compound & symmetry & theory & magnetisation μ0M [T] & Fermi-level spin polarization [%] \\
\hline
Ba3Sc2TaO9 & P-3m1 & r2SCAN meta-GGA & 0.055 & -98 \\
Co3Y2Ge & R-3m, rhombohedral & r2SCAN meta-GGA & 0.44 & -13 \\